Simulation summary

Na3FeSiO7C in No. 11 / r2SCAN+U / volume: 11.5 A^3/atom
PuS2O9 in P-1 / r2SCAN+U / volume: 14.1 A^3/atom
Zn3CuPd12 in No. 123 / r2SCAN meta-GGA / volume: 14.4 A^3/atom
Ga3Zn3Ir2Rh in No. 189 / r2SCAN meta-GGA / volume: 14.5 A^3/atom